DFT results

formula & system & method & remark & result \\
\hline
H–Si(100)(2×1) with one Si–H bond per dimer atom & band of the symmetric C-H stretch of CH3 bonded to Si (3 modes per cell) at the reacting site after the step Si-H* + SiMe3Cl → Si-SiMe3* + HCl, cell area 1.2 nm² & rev-vdW-DF2 & the product may have lower forms & intensity-weighted band center in the harmonic approximation 2927 cm⁻¹ \\
NH$_2$/NH-terminated β-Si$_3$N$_4$(0001) (6.0 NH$_2$ nm⁻², 6.0 NH nm⁻²) & band of the scissor of NH2 bonded to two Si (one mode per cell) at the reacting site before the step N-MoCl4* + NH3 → N-MoCl3(NH2)* + HCl (earlier: MoCl5 binds at N-H and loses Cl as HCl; one surface proton had also moved), cell area 1.5 nm² & r2SCAN+rVV10 & such values missed their lab check in r2SCAN+rVV10 & harmonic frequency 1586 cm⁻¹; harmonic frequency with H replaced by D 1155 cm⁻¹ \\